{"compound": "Al₃NiRh", "space_group": "P3m1", "method": "PET-OMat-S (machine-learned potential)", "formation energy [eV/atom]": -0.72}
{"compound": "sanmartinite (ZnWO₄)", "system": "-1% (010) biaxial strain", "method": "r²SCAN", "remark": "doubtful", "hole mass (harmonic mean over directions) [m_e]": 1.067}
{"compound": "SbGaO₃", "space_group": "Pm3̄m", "method": "PBEsol", "calculated band gap [eV]": 0.95}
{"compound": "RhSn2", "space_group": "Cmce", "system": "-1% biaxial strain in the (010) plane", "method": "MACE-MPA-0 (machine-learned potential)", "energy relative to the unstrained cell [meV/atom]": 2.089, "mean in-plane stress, positive in tension [GPa]": -1.641}
{"compound": "ordered AlP₀.₄As₀.₂Sb₀.₄", "space_group": "P1", "method": "Hartree-Fock", "calculated band gap [eV]": 6.52}
{"compound": "SnAu2H8", "space_group": "P-1", "system": "+1.6% uniaxial strain along [100]", "method": "r2SCAN+D3(BJ)", "lattice constant a [Å]": 4.662, "lattice constant b [Å]": 4.993, "lattice constant c [Å]": 6.084, "density [g/cm³]": 6.987, "mean distance to the nearest neighbour [Å]": 1.733, "shortest distance from Au to its first shell of neighbours [Å]": 1.699}
{"compound": "Nb₃Pt₅", "space_group": "P4/mmm", "method": "PBEsol", "volume [Å³/atom]": 15.7}
{"compound": "MgCo₂AsP", "space_group": "I4mm", "method": "HSE06", "formation energy [eV/atom]": -0.24}
{"compound": "ordered In₀.₂Ga₀.₄Al₀.₄P", "space_group": "I4̄m2", "system": "-4.5% (001) biaxial strain", "method": "PBEsol", "volume [Å³/atom]": 20.2}
{"compound": "Zr₂PtNiSi₄", "space_group": "Pm", "system": "-1.5% (100) biaxial strain", "method": "PBEsol", "volume [Å³/atom]": 15.3}
{"compound": "Sc₂SbTe", "space_group": "R3̄m", "method": "LDA", "bulk modulus [GPa]": 75}
{"compound": "Co₄PdPt", "space_group": "Cm", "system": "in the Co₄PdNi lattice", "method": "HSE06", "calculated band gap [eV]": 0.00}